Calculated properties

## MeSO3H adsorbed on bare Co(0001), coverage 1.19 × 10¹⁴ cm⁻², molecular state
r2SCAN+rVV10 results
remark: at best metastable, as a reacted form is lower in r2SCAN+rVV10
shortest bond from adsorbate O to surface Co: 2.10 Å
largest change in S-O bond length on adsorption: -0.037 Å
largest change in O-H bond length on adsorption: 0.034 Å